Computed values

1. orthorhombic Mg-Pt-Cu compound Mg8Pt2Cu (space group Immm): DFT (r2SCAN) closest Mg–Mg contact distance 2.75 Å, shortest Mg–Pt distance 2.75 Å, shortest Mg–Cu distance 2.81 Å